Computed values

When one impact of a neutral 50 eV Ar atom on Si(111)–CH<sub>3</sub> (perpendicular incidence, aimed 0.1 Å off the highest Si atom, path 0.96 Å from H (2.3 Å above the top) and 0.99 Å from H (2.3 Å above the top), substrate at 0 K, at maximum force on the projectile) is calculated with r2SCAN molecular dynamics (remark: one trajectory, not a mean), the instantaneous force on the projectile is 28.6 eV/Å, the projectile distance to the closest carbon atom is 1.52 Å, the projectile depth below the topmost host atom (negative if above) is -3.26 Å and the kinetic energy of the projectile is 32.10 eV.